Calculated properties

When PrBO3 (space group Pnma) (at 300 K) is calculated with DFT-r2SCAN, the heat-carrier mean free path (median) is 19 nm, the median group velocity vg of the heat carriers is 3.0 km s⁻¹ and the median phonon scattering time for heat-carrying modes is 5.8 ps.